First-principles data

* monoclinic HfO2 (P21/c) alloyed with Ce at 6.25% of the metal sites, in-plane lattice fixed to the polar phase's (001) plane at -2% biaxial strain, most stable orientation of this phase, one Hf30Ce2O64 special quasirandom structure: r²SCAN+rVV10 effective coordination number of Ce 6.6, mean bond length of Ce 2.226 Å, effective coordination number of Hf 6.7, mean bond length of Hf 2.110 Å, effective coordination number of O 3.4, mean bond length of O 2.115 Å